Simulation summary

## Ba2FeLi (R3m)
PBEsol results
cell volume per atom: 35.7 A^3/atom

## CoAsTe (Pmn21)
SevenNet-0 (machine-learned potential) results
enthalpy of formation: -0.29 eV/atom

## Ga4Al4NAs7 (R3m)
r2SCAN results
calculated VBM–CBM gap: 0.00 eV

## BAl2P2As (I-4m2)
mTASK results
direction-averaged hole mass m_h (harmonic mean): 0.321 m₀

## NaMg2AlS4 (I-42m)
r2SCAN results
ε(0): 6.3

## BiTeF (P63mc)
r²SCAN+D3(BJ) results
enthalpy of formation: -1.20 eV/atom

## TiRhAl2 (P-6m2)
LDA results
remark: without LO-TO splitting
maximum zone-center phonon frequency (no LO-TO splitting): 353 cm^-1

## Y2InCu3 (P4mm)
PET-OMat-S (machine-learned potential) results
remark: without LO-TO splitting
maximum zone-center phonon frequency (no LO-TO splitting): 183 cm^-1

## SrGe4O9 (C2)
HISS results
calculated VBM–CBM gap: 6.34 eV

## Al3BN2As2 (P3m1), on the lattice of Al3BN2P2
PBEsol results
near-Fermi-level density of states (DOS, window half-width ≈ 0.2 eV): 0.175 states/eV per atom

## BeHg3S2Te2 (R3m)
HSEsol results
calculated VBM–CBM gap: 0.00 eV

## ordered HgS0.5Se0.25Te0.25 (Cm), cell parameters taken from Cd4S2SeTe
PBEsol results
remark: without LO-TO splitting
maximum zone-center phonon frequency (no LO-TO splitting): 261 cm^-1

## CuGaSiSe4 (I-4)
OFR2 results
cell volume per atom: 22.6 A^3/atom

## zinc-blende ZnS (F-43m), +3% shear strain between [110] and [001]
TPSSh results
calculated VBM–CBM gap: 2.98 eV
experimental value: unstrained ZnS (β, F-43m): band gap 3.6 eV (0 K)

## La2GaAl2Ge (P-6m2), +1% biaxial strain parallel to (0001)
HSE06 results
near-Fermi-level density of states (DOS, window half-width ≈ 0.2 eV): 0.363 states/eV per atom
ΔE vs. the undeformed cell: 2.852 meV atom⁻¹
half-trace of the in-plane stress tensor (compression negative): 1.826 GPa

## Sr3Sc2O5Te (P4/mmm)
M11-L results
remark: doubtful
direction-averaged hole mass m_h (harmonic mean): 0.878 m₀

## Zr6Ti4MgAg (I4/mmm)
WC results
near-Fermi-level density of states (DOS, window half-width ≈ 0.4 eV): 1.190 states/eV per atom

## Mg3CdTe4 (P-43m), at 1 GPa
r2SCAN results
lattice parameter a: 6.431 Å
ρ: 4.343 g/cc
mean distance to the closest neighbouring atom: 2.779 Å
distance from tellurium to the closest atom in its first coordination shell: 2.772 Å
maximum first-shell Te–neighbour separation r_max: 2.823 Å
volumetric change: -2.426 %

## MgVN2 (R-3m)
MACE-MPA-0 (machine-learned potential) results
elastic constant C44: 96.55 GPa
Poisson's ratio ν_H in the Hill approximation: 0.245
v_L (polycrystal): 8.222 km/s
polycrystalline transverse sound velocity: 4.776 km/s
θ_D^el: 749.4 K

## Cu2ZnGeSeSTe2 (Cm)
r2SCAN results
cell volume per atom: 23.5 A^3/atom

## gadolinium pyrosilicate (C2/m), +1.5% biaxial strain parallel to (100)
r2SCAN results
largest on-site spin moment: 6.924 Bohr magnetons
ΔE vs. the undeformed cell: 3.426 meV atom⁻¹
half-trace of the in-plane stress tensor (compression negative): 2.722 GPa

## iridium monoboride (Cmcm)
PBEsol results
remark: without LO-TO splitting
maximum zone-center phonon frequency (no LO-TO splitting): 640 cm^-1

## PbSi5 (C2/m), +2.4% biaxial strain parallel to (001)
B3PW91 results
calculated minimum direct energy gap: 1.101 eV

## Ba2CdO3 (Immm)
r2SCAN results
remark: doubtful
direction-averaged hole mass m_h (harmonic mean): 1.018 m₀

## PdZr2 (I4/mcm)
HSE06 results
enthalpy of formation: -0.52 eV/atom

## Na2Bi2O2SSe (P4mm), -0.75% uniaxial strain along [001]
PBEsol results
remark: without LO-TO splitting
maximum zone-center phonon frequency (no LO-TO splitting): 434 cm^-1

## Nb2Mo3N5 (P-6m2)
PBEsol results
cell volume per atom: 10.2 A^3/atom

## Sc2STeSe (P2/m)
HSE06 results
calculated minimum direct energy gap: 0.922 eV

## AgZr6Al (P4/mmm)
HSE06 results
min. optical phonon freq. at Γ (imag. as negative): 90.35 cm^-1

## InGaAl3As5 (Imm2)
r2SCAN results
direction-averaged hole mass m_h (harmonic mean): 0.212 m₀

## magnesium gallium selenide (P-42m)
PBEsol+D3 results
remark: doubtful
direction-averaged hole mass m_h (harmonic mean): 0.843 m₀

## Cd2SnGeAs4 (I-4)
BEEF-vdW results
maximum zone-centre phonon frequency ω_max of the modelled cell: 232.4 cm^-1